DFT results

MgCd<sub>2</sub>Te<sub>3</sub> (space group Pm) / DFT-HSE06 / average distance between Mg and its 4 nearest neighbours: 2.802 angstrom / average distance between Cd and its 4 nearest neighbours: 2.841 angstrom
Mg<sub>3</sub>Zn<sub>2</sub>S<sub>4</sub>Te (space group P1) / DFT-r2SCAN / average distance between Mg and its 4 nearest neighbours: 2.530 angstrom
MgZn<sub>2</sub>Te<sub>3</sub> (space group Cmc2<sub>1</sub>) / DFT-PBEsol / average distance between Mg and its 4 nearest neighbours: 2.787 angstrom
Be<sub>3</sub>MgCd<sub>2</sub>Se<sub>6</sub> (space group C2) / DFT-r2SCAN / average distance between Mg and its 4 nearest neighbours: 2.547 angstrom / average distance between Cd and its 4 nearest neighbours: 2.618 angstrom
HgMg<sub>2</sub>ZnSeTe<sub>3</sub> (space group Amm2) / DFT-HSE06 / average distance between Mg and its 4 nearest neighbours: 2.738 angstrom
MgZnSSe (space group Cc) / DFT-r2SCAN / average distance between Mg and its 4 nearest neighbours: 2.506 angstrom / average distance between Zn and its 4 nearest neighbours: 2.404 angstrom
PbMg3TeSSe2 (space group Cm) / DFT-r2SCAN / average distance between Mg and its 4 nearest neighbours: 2.621 angstrom
Ti<sub>8</sub>MgCd<sub>3</sub> (space group C2/m) / DFT-PBEsol / average distance between Mg and its 4 nearest neighbours: 2.815 angstrom / average distance between Cd and its 4 nearest neighbours: 2.815 angstrom
Mg6SSe2Te3 (space group Pm) / DFT-r2SCAN / average distance between Mg and its 4 nearest neighbours: 2.670 angstrom